Simulation summary

Compound  Symmetry  Method  Bulk elastic modulus [GPa]
HfZrSr2O6  Pmm2  MACE-MPA-0 (machine-learned potential)  142